First-principles data

| crystal | system | functional | remark | Ru 3d5/2 binding energy (referenced to the Fermi level, calibrated to one measured line) [eV] | Ru 3d5/2 chemical shift referenced to the substrate's own Ru 3d5/2 line [eV] |
|---|---|---|---|---|---|
| Ru(0001) with a quarter monolayer of atomic oxygen adsorbed at hcp hollows in a (2×2) arrangement | surface Ru atom (bonded to 9 Ru, and to C of the adsorbate; 1.2 Å below the adsorbate-free surface's top heavy atom) beside intact adsorbed CF3, coverage 0.99 × 10¹⁴ cm⁻² | PBEsol ΔSCF on r2SCAN+rVV10 geometries | its lab check passed, but had no case like this | 279.61 | -0.38 |